formula; symmetry; case; theory; remark; result; expt.
crystal of WSe2 grown under hydrogen at 10^0 bar, anion share 0.6 and a temperature of 1100 °C, with niobium doping of 10^20.7 per cm³; -; -; VASP (PBEsol with hybrid band edges); -; "log10 of the holes per cm³ 20.66; log10 of the solubility per cm³ 20.93; supersaturation -0.130 eV"; -
Rb3TlAs2(112) surface; Ibam; -; r2SCAN+rVV10; -; surface energy 0.36 J/m2; -
GaCl; C2/m; -; r2SCAN+rVV10; -; magnetic moment 0.00 μB/atom; -
L10 TaIr(111) surface; -; -; DFT-PBE; -; surface energy 2.81 J/m2; -
KNbO3; Amm2; -; r2SCAN+rVV10; -; "density 4.65 g/cm³; cohesive energy 6.08 eV/atom"; density 4630 kg/m³ (single crystal)
Mg2NiRh2Sn4; P-3m1; -; DFT-r2SCAN; -; magnetic moment 0.00 μB/atom; -
LaMgSi(101) surface; Pnma; -; DFT-r2SCAN; -; work function 2.65 eV; -
Pa2N2Te(0001) surface; P-3m1; -; r2SCAN+rVV10; -; surface energy 1.23 J/m2; -
Si_(1−x)Ge_x (x = 10%) doped with 10^18.5 cm⁻³ B and grown at 900 °C; -; -; HSE (25% exact exchange in Si, 33% in Ge) defect energies with mass action; in holes, at the solubility limit; log10 of the doping limit per cm³ 18.94; -
ScNbO4; I41/a; -; DFT-r2SCAN; -; formation energy -3.32 eV/atom; -
BiCu3S3; P212121; -; DFT-HSE06; -; computed band gap 1.60 eV; band gap 1.2 eV (indirect, approximate, optical absorption)
Ca2YPt; Pnma; -; DFT-PBE; -; "density 5.05 g/cm³; energy above competing phases 55 meV/atom; cohesive energy 3.99 eV/atom; states at Fermi level 1.11 per eV per atom"; -
ScTaN2; P63/mmc; (0001) surface; DFT-r2SCAN; -; work function 3.47 eV; -
Na2TiTeO6; R3; -; DFT-r2SCAN; -; computed band gap 3.23 eV; -
Rh/Ru(0001) at +1.5% strain, 290 °C, 10000 Pa; -; -; our DFT code (PBE); -; "lowest exchange energy with the second layer 0.40 eV; barrier of O + H 1.25 eV; barrier of OH + H 0.83 eV; log10 of the cleaning time in seconds -2.51"; -
Cd3PCl3; P-3m1; -; r2SCAN+rVV10; -; magnetic moment 0.00 μB/atom; -
TbFe2Si2(103) surface; I4/mmm; no spin; DFT-r2SCAN; -; work function 4.13 eV; -
ReTeS; F-43m; -; DFT-r2SCAN; -; formation energy -0.44 eV/atom; -
LaPd2Si(110) surface; Pnma; -; DFT-r2SCAN; -; work function 3.30 eV; -
Ni2ZrSb(110) surface; Fm-3m; no spin; DFT-PBE; -; surface energy 0.98 J/m2; -
CaAuAs; P63/mmc; -; DFT-PBE; -; formation energy -0.88 eV/atom; -
theta-TaN; P-6m2; -; r2SCAN+rVV10; -; "density 15.12 g/cm³; energy above competing phases 12 meV/atom; cohesive energy 7.99 eV/atom; states at Fermi level 0.03 per eV per atom"; "TaN (hexagonal, P-62m): cohesive energy 7.8 eV per atom (atomization enthalpy at 298 K, thermochemical cycle); TaN (phase not stated): density 13800 kg/m³, or 13.8 g/cm³"
Cu2InNbSe4; Ama2; -; DFT-r2SCAN; -; volume 26.4 Å³/atom; -
LuZrTe; P4/nmm; -; r2SCAN+rVV10; -; "density 9.21 g/cm³; energy above competing phases 30 meV/atom; cohesive energy 5.21 eV/atom; states at Fermi level 0.51 per eV per atom"; -